Calculated properties

Calculations on ZrTa$_2$Ti$_3$Sn$_3$ [No. 38] with DFT (r2SCAN) yield an incompressibility of 139 GPa.
With DFT (r2SCAN), we obtain for Rh$_2$Cu$_7$ [No. 69] an incompressibility of 184 GPa.
With DFT (PBEsol), we obtain for WRu5Si4 [P4/mmm] an incompressibility of 290 GPa.
Calculations on FePtSe$_4$ [No. 14] (on the lattice of FeNiSe4) with PET-OMat-S (machine-learned potential) yield an incompressibility of 158 GPa.
With PET-OMat-S (machine-learned potential), we obtain for Y$_4$AsSb$_2$Se [No. 74] (Imma order with 62% unlike pairs) an incompressibility of 65 GPa.
With MACE-MPA-0 (machine-learned potential), we obtain for CaGa$_2$Bi$_2$ [No. 194] an incompressibility of 36 GPa.
Calculations on YGG (Y$_3$Ga$_5$O$_{12}$) with SevenNet-0 (machine-learned potential) yield an incompressibility of 152 GPa. Measurements on it find a bulk modulus of 175 GPa (garnet, single crystal, from measured elastic constants, Brillouin scattering).
Calculations on CsUF$_6$ [No. 148] with DFT (r2SCAN) (remark: doubtful) yield an incompressibility of 16 GPa.